Calculated properties

At the r²SCAN level, Zn3BeSe4 [P-43m, #215] shows a volume of 21.3 Å^3/atom.

According to r2SCAN+rVV10, Cu(111) covered by BiTi8O7(010) has an interfacial work of separation of 1.98 J m⁻², a shortest nearest-neighbour distance across the interface of 2.56 Å and a Φ(BiTi8O7) − Φ(Cu) of -1.68 eV.

At the r²SCAN level, Rh3Ni deposited on a-ZrO2 (remark: a learned potential made the glass; this method failed a lab check: effective work function on HfO₂) shows an effective work function of 4.76 eV.

At the r2SCAN+rVV10 level, 2L-Cu2As4S3Cl2 (remark: this method failed a lab check: normal stiffness) shows a kn of 63.6 GPa/nm.

According to r2SCAN+rVV10, Fm-3m NbN(100) on Ibam SiS2(010) has a shortest nearest-neighbour distance across the interface of 2.72 Å and an interfacial dipole energy of -0.273 eV.

According to r2SCAN+rVV10, LaScO3(100) covered by MnGa(001) has a shortest nearest-neighbour distance across the interface of 1.99 Å.

According to r2SCAN+rVV10 with HSE06 band edges, P63/mmc Nb4AlC3(0001) on R-3m Bi2Se3(0001) (remark: this method failed a lab check: a barrier's change between two metals on one substrate) has a hole barrier height of 0.610 eV.

According to r2SCAN+rVV10, RbLaSe2(0001) covered by Xe(111) has an interfacial work of separation of 0.118 J m⁻², a shortest nearest-neighbour distance across the interface of 3.94 Å and an interfacial dipole energy of 0.283 eV.